Compound  Symmetry  Method  Result
PbBi2Nb2O9  Cmc21, orthorhombic  r2SCAN meta-GGA  STH level depth 1.26 eV; self-trapping energy of the hole polaron 0.43 eV
Ba2CaO3  P-3m1  r2SCAN meta-GGA  STH level depth 1.33 eV; self-trapping energy of the hole polaron 0.50 eV; depth of the self-trapped hole level on O 1.33 eV